At the GGA-PBEsol level, the (010) surface of Rb5H3Cl2 in C2/m (8.7 Å film) (remark: doubtful: the cells may differ in a second way, such as a distortion that only some of them made, so their differences needn't come from the stated change) shows a calculated smallest direct gap of 2.763 eV. At the LDA level, MgCdZn2Te4 (11-20) in R3m, no. 160 (4.4-Å-thick slab) shows a calculated smallest direct gap of 2.568 eV. According to HISS, a sheet of ScInS3 in Cmc21 (2 layers) has a calculated smallest direct gap of 3.544 eV and a hole mass (harmonic mean over directions) of 1.161 m_e. At the HSE06 level, Na5HCl4 (100) in I4/mmm, no. 139 (5.9-Å-thick slab) shows a calculated smallest direct gap of 4.274 eV. At the HSE06+D3(BJ) level, a freestanding sheet of HfTeHI in R3m, no. 160 (number of layers: 1) shows a calculated smallest direct gap of 2.650 eV and a hole mass (harmonic mean over directions) of 0.614 m_e. At the r²SCAN level, Pb4SSe3 (010) in C2/m, no. 12 (6.4-Å-thick slab) (remark: doubtful) shows a calculated smallest direct gap of 0.509 eV. At the HSE06 level, HgGe2S2 (11-20) in R-3m, no. 166 (5.4-Å-thick slab) shows a calculated smallest direct gap of 1.731 eV. At the HISS level, NaCuBrI (11-20) in P3m1, no. 156 (6.5-Å-thick slab) shows a calculated smallest direct gap of 4.468 eV.